Formula & Case & Method & Remark & Bader charge of the N atom (defect charge -3) [e] \\
\hline
baddeleyite-type HfO2 & point defect N_i & r2SCAN & the guest may have taken a host atom's site & -1.74 \\